cubic perovskite NbAgO3 / r2SCAN meta-GGA / calculated band gap Eg: 1.80 eV; vs experimental value: NbAgO3 (perovskite): band gap = 2.7 eV (approximate value)
Pd5Ba [P6/mmm] / r2SCAN meta-GGA / single-axis rms displacement u_rms (Ba, 0 K): 0.040 Å / single-axis rms displacement u_rms (Pd, 0 K): 0.040 Å
TlAlCl4 [Pnma], electrons / HSE06 + SOC / absolute Seebeck coefficient S(T = 300 K) at doping level N = 1e+18 cm⁻³: -684 uV/K / absolute Seebeck coefficient S(T = 300 K) at doping level N = 1e+19 cm⁻³: -485 uV/K / absolute Seebeck coefficient S(T = 300 K) at doping level N = 1e+20 cm⁻³: -289 uV/K / absolute Seebeck coefficient S(T = 300 K) at doping level N = 1e+21 cm⁻³: -100 uV/K
C6H8O4Zn [P-1], negative charge carriers (e⁻) / HSE06 + SOC / absolute Seebeck coefficient S(T = 900 K) at doping level N = 1e+18 cm⁻³: -797 uV/K / absolute Seebeck coefficient S(T = 900 K) at doping level N = 1e+19 cm⁻³: -599 uV/K / absolute Seebeck coefficient S(T = 900 K) at doping level N = 1e+20 cm⁻³: -401 uV/K / absolute Seebeck coefficient S(T = 900 K) at doping level N = 1e+21 cm⁻³: -205 uV/K